compound	space group	case	theory	density of states within about 0.2 eV of the Fermi energy [states/eV per atom]
Ta3TiC4	-	(11-20) film, about 8 Å thick ({110} on the underlying cubic axes), with W for the outermost Ta	EV93	0.463
BaLa2O2	I4/mmm	-	r2SCAN meta-GGA	0.869